{"compound": "O8ScSe2V", "space_group": "P21/c", "system": "H(i)", "method": "r²SCAN with HSE06 band edges", "ZPL for capture of a valence-band hole (initial charge state 0) [eV]": 2.04, "structural relaxation energy after a defect of charge 0 captures a hole [eV]": 0.90, "average phonon energy ⟨ħω⟩ for hole trapping at a defect of charge 0 [meV]": 86, "classical hole capture barrier from the configuration coordinate diagram (initial charge 0) [eV]": 0.36, "PL band maximum ħω_max for radiative capture of a VBM hole in charge state 0 [eV]": 1.14, "full width at half maximum of the emission band at 300 K for hole capture at charge 0 [eV]": 0.68}